First-principles data

PBE run on SrFeCO2 [P4/mmm] finished: mean density of states in a window of roughly ±0.4 eV centred on EF = 0.440 states/eV per atom, near-EF spin polarization = -24.23 %, maximum spin magnetic moment on a single atom = 2.072 μB
PW91 run on NbTi3Si4 [Pmmm], at a (001) biaxial strain of +1%, indices referred to the ordered structure's axes finished: mean density of states in a window of roughly ±0.4 eV centred on EF = 0.610 states/eV per atom
r²SCAN run on TaMoN2 [P-6], W_Mo defect (site 2 of 3), substituted fraction x = 1/9 finished: mean density of states in a window of roughly ±0.4 eV centred on EF = 0.495 states/eV per atom
PW91 run on Si4GeC3 [P-43m] (remark: doubtful) finished: mean density of states in a window of roughly ±0.4 eV centred on EF = 0.112 states/eV per atom
LDA run on hcp Y [P6_3/mmc] finished: mean density of states in a window of roughly ±0.4 eV centred on EF = 1.643 states/eV per atom
PBEsol run on VMoN2 [P-3m1] finished: mean density of states in a window of roughly ±0.4 eV centred on EF = 0.446 states/eV per atom
r²SCAN run on B2NAs [C2/m], C_N defect, 25% C doping finished: mean density of states in a window of roughly ±0.4 eV centred on EF = 0.149 states/eV per atom
LDA run on ordered Sn0.25Ge0.75 [P-4m2], Ge_i⁰ defect, 32-atom simulation cell finished: mean density of states in a window of roughly ±0.4 eV centred on EF = 0.250 states/eV per atom
PBE run on In [Fm-3m], Ge_In defect, substituted fraction x = 1/27 finished: mean density of states in a window of roughly ±0.4 eV centred on EF = 0.454 states/eV per atom
LAK run on Pt3PdGeSi3 [Pm], Ga substituting for Si (next to 2 Ge, 1 Pd and 5 Pt), 16.7% Ga finished: mean density of states in a window of roughly ±0.4 eV centred on EF = 0.235 states/eV per atom
PBE run on NiSi2 [R-3m], Sb_Si defect, -2% equibiaxial strain parallel to (111), Sb doping level 6.25% finished: mean density of states in a window of roughly ±0.4 eV centred on EF = 0.342 states/eV per atom
SCAN run on Co2Al5 [P6_3/mmc], Zn_Al defect (next to 10 Al and 3 Co), substituted fraction x = 1/20 (remark: doubtful: the average over energy may be far from the value at the Fermi level itself, and can even change the other way) finished: mean density of states in a window of roughly ±0.4 eV centred on EF = 0.340 states/eV per atom